Computed values

(0001)-oriented LaF₃ surface, ligand transfer F* + TaCl5 → Cl* + TaFCl4, which hands Cl to a top La atom (originally bonded to 9 F), 1.33 nm² surface cell | r²SCAN+rVV10 (remark: other bonds change too) | length of the new Cl-La bond in the product 2.92 Å